Simulation summary

With GGA-PBEsol, we obtain for BaCaZrTiO₆ [No. 216] a ΔHf of -3.2 eV per atom. Calculations on vanadium monocarbide [No. 225] (lattice fixed to that of TiC) with rSCAN yield an electronic density of states near the Fermi level (within about 0.2 eV) of 0.662 states/eV per atom and a Fermi velocity averaged over the Fermi surface of 4.159 10⁵ m/s. Calculations on VSnS₂Se₂ [No. 156] (-1.6% equibiaxial strain in (0001)) with PBE+D3(BJ) yield a cell length a of 3.498 Å, a c of 11.71 Å, a density of 5.244 g cm⁻³, a mean nearest-neighbour distance of 2.507 Å, a shortest Se–X distance (X in the first shell) of 2.546 Å and a maximum distance from Se to its first-shell neighbors of 2.642 Å. With GLLB-SC, we obtain for Al₄PAs₃ [No. 8] (-0.75% equibiaxial strain in (001)) a calculated E_gap of 2.8 eV. With r2SCAN+rVV10, we obtain for an atomically thin sheet of nickel dichloride a magnetic moment of 0.7 μB per atom. With GGA-PBEsol, we obtain for Co9Cu5 [P3m1] (-2.4% biaxial strain in the (0001) plane, other dimensions held) an electronic density of states near the Fermi level (within about 0.4 eV) of 0.881 states/eV per atom, a spin polarization near EF of -48.18 %, a maximum spin magnetic moment on a single atom of 1.592 μB, a strain energy per atom of 22.61 meV per atom and a ⟨σ∥⟩ (tension positive) of -14.92 GPa. With PBE+D3(BJ), we obtain for WMoSe3Te [P3m1] a cell length a of 3.327 Å, a c of 13.00 Å, a density of 8.588 g cm⁻³ and a mean nearest-neighbour distance of 2.563 Å. Calculations on gallium aluminum antimonide (Ga₂Al₃Sb₅) [No. 8] (-1.5% equibiaxial strain in (001)) with GLLB-SC yield a calculated minimum direct band gap of 1.359 eV.